Simulation summary

| compound | symmetry | case | theory | remark | result |
|---|---|---|---|---|---|
| Hf2Ti2C3 | I4/mmm | - | HSE06 | - | theoretical energy band gap 0.00 eV |
| MgCd2ZnSe4 | Pm | - | PET-MAD-S 1.6 (machine-learned potential) | without LO-TO splitting | highest-frequency Γ mode without LO–TO splitting 280 cm-1 |
| LaCuGaAl2 | Imm2 | constrained to the LaPdGaAl2 lattice | HSE06 | - | theoretical energy band gap 0.00 eV |
| Sc4Rh4Te3S | P-43m | - | PET-OMat-S (machine-learned potential) | - | polycrystalline shear wave velocity 2.740 km s⁻¹; Debye temperature ΘD from the average sound velocity 335.3 K |